When orthorhombic Hf$_4$Nb$_2$O$_{13}$ [Ima2, No. 46] is calculated with r2SCAN with the gap of HSE06, with independent particles, the highest principal refractive index n$_{max}$ (λ → ∞) is 2.32 and the effective single-oscillator energy is 8.4 eV.
When monoclinic Lu$_2$MgTiO$_6$ [P2$_1$/c, No. 14] is calculated with r2SCAN with the gap of HSE06, with independent particles, the highest principal refractive index n$_{max}$ (λ → ∞) is 2.09 and the effective single-oscillator energy is 9.2 eV.
We ran r2SCAN+rVV10 with the gap of HSE06, with independent particles on tetragonal Li$_2$CuBN$_2$ [P4$_2$/mnm, No. 136] and found that its highest principal refractive index n$_{max}$ (λ → ∞) is 2.29 and its effective single-oscillator energy is 6.6 eV.
We ran r2SCAN with the gap of HSE06, with independent particles on rhombohedral ordered Ga$_{0.5}$Al$_{1.5}$O$_3$ [R3, No. 146] and found that its highest principal refractive index n$_{max}$ (λ → ∞) is 1.77 and its effective single-oscillator energy is 13.8 eV.
We ran r2SCAN with the gap of HSE06, with independent particles on rhombohedral Mg$_2$AlTaO$_6$ [R3, No. 146] and found that its highest principal refractive index n$_{max}$ (λ → ∞) is 1.89 and its effective single-oscillator energy is 10.5 eV.
We ran r2SCAN with the gap of HSE06, with independent particles on monoclinic Lu$_3$TaNb$_2$O$_{12}$ [C2/c, No. 15] and found that its highest principal refractive index n$_{max}$ (λ → ∞) is 2.18 and its effective single-oscillator energy is 9.3 eV.
When rhombohedral Ba$_2$Sr$_2$LaAl$_3$Ta$_2$O$_{15}$ [R$\bar{3}$m, No. 166] is calculated with r2SCAN with the gap of HSE06, with independent particles, the highest principal refractive index n$_{max}$ (λ → ∞) is 2.02 and the effective single-oscillator energy is 9.9 eV.
When BeInAlSiAs4 [I-4] is calculated with r2SCAN+rVV10 with the gap of HSE06, with independent particles, the highest principal refractive index n$_{max}$ (λ → ∞) is 3.10 and the effective single-oscillator energy is 4.6 eV.